Calculated properties

H-covered Si(111), neutral Al atom on Si's site, 1.15 nm² cell
functional: rev-vdW-DF2//r2SCAN+rVV10
remark: r2SCAN+rVV10 missed its lab check
segregation energy from the eighth atomic layer to the top atomic layer (negative if favourable): 0.09 eV
segregation energy from the eighth atomic layer to the second atomic layer (negative if favourable): 0.09 eV
segregation energy from the eighth atomic layer to the third atomic layer (negative if favourable): -0.04 eV
segregation energy from the eighth atomic layer to the fourth atomic layer (negative if favourable): 0.00 eV
segregation energy from the eighth atomic layer to the top atomic layer, with that site's H gone to the gas as ½ H2 (negative if favourable): 0.17 eV

bare GaAs(001)-c(4×4)α, neutral P atom on As's site, 1.28 nm² supercell
functional: r2SCAN+rVV10
remark: this method missed its lab check
segregation energy from the eighth atomic layer to the top atomic layer (negative if favourable): 0.32 eV
segregation energy from the eighth atomic layer to the second atomic layer (a fourfold site) (negative if favourable): 0.04 eV
segregation energy from the eighth atomic layer to the second atomic layer (a fourfold site next to two anions) (negative if favourable): 0.11 eV
segregation energy from the eighth atomic layer to the second atomic layer (a threefold site) (negative if favourable): 0.21 eV
segregation energy from the eighth atomic layer to the second atomic layer (a threefold site next to one anion) (negative if favourable): 0.23 eV
segregation energy from the eighth atomic layer to the fourth atomic layer (negative if favourable): -0.06 eV

H-covered Si(111), neutral C atom on Si's site, 1.15 nm² cell
functional: rev-vdW-DF2//r2SCAN+rVV10
remark: r2SCAN+rVV10 missed its lab check
segregation energy from the eighth atomic layer to the top atomic layer (negative if favourable): -0.83 eV
segregation energy from the eighth atomic layer to the second atomic layer (negative if favourable): -0.60 eV
segregation energy from the eighth atomic layer to the third atomic layer (negative if favourable): -0.26 eV
segregation energy from the eighth atomic layer to the fourth atomic layer (negative if favourable): -0.07 eV

H-covered Si(111), neutral Ga atom on Si's site, 1.15 nm² supercell
functional: rev-vdW-DF2//r2SCAN+rVV10
remark: r2SCAN+rVV10 missed its lab check
segregation energy from the eighth atomic layer to the top atomic layer (negative if favourable): 0.22 eV
segregation energy from the eighth atomic layer to the second atomic layer (negative if favourable): 0.10 eV
segregation energy from the eighth atomic layer to the third atomic layer (negative if favourable): -0.01 eV
segregation energy from the eighth atomic layer to the fourth atomic layer (negative if favourable): 0.01 eV
segregation energy from the eighth atomic layer to the top atomic layer, with that site's H gone to the gas as ½ H2 (negative if favourable): 0.07 eV

bare GaAs(001)-c(4×4) (β structure), neutral C atom on As's site, 1.28 nm² supercell
functional: r2SCAN+rVV10
remark: this method missed its lab check; may include the trapping of the dopant's carrier
segregation energy from the eighth atomic layer to the top atomic layer (negative if favourable): 0.19 eV
segregation energy from the eighth atomic layer to the second atomic layer (a fourfold site next to two anions) (negative if favourable): -0.11 eV
segregation energy from the eighth atomic layer to the second atomic layer (a threefold site next to one anion) (negative if favourable): 0.00 eV
segregation energy from the eighth atomic layer to the fourth atomic layer (negative if favourable): -0.46 eV
segregation energy from the eighth atomic layer to the sixth atomic layer (negative if favourable): 0.03 eV